First-principles data

We ran transition-state theory on optB88-vdW//r2SCAN+rVV10 on bis(ethylbenzene)molybdenum adsorbed on a full inhibitor layer of bis(dimethylamino)dimethylsilane (bound by SiMe2(NMe2)2 + H* → SiC4H12N* + C2H7N; 2.1 per nm²), less one molecule per cell, on amorphous SiO₂ with 4.1 OH/nm² (1.45 nm² cell, gas at 10 Pa) (remark: not checked against measurements; one patch of a glass that a learned potential made; the reference layer relaxed to a lower form; the slab has a lower form; with estimated vibrations) and found that its log10 of the equilibrium fractional coverage by the intact molecule at 250 °C, ignoring reactions is -3.2.